Computed values

r²SCAN gives Pb(OH)I [No. 62] a bulk/shear modulus ratio of 2.22, a speed of longitudinal sound waves of 2.45 km s⁻¹, a S-wave velocity VS of 1.30 km s⁻¹, an average sound velocity of 1.45 km s⁻¹, a ΘD of 154 K and a glass limit of κ_lat of 0.36 W/m·K.

r²SCAN gives Sr2FeH6 [No. 225] a Fe 3d orbital occupancy per atom of 7.2, an occupied Fe 3d band center relative to the valence band maximum of -0.58 eV, a H 1s orbital occupancy per atom of 1.4 and an occupied H 1s band center relative to the valence band maximum of -3.38 eV.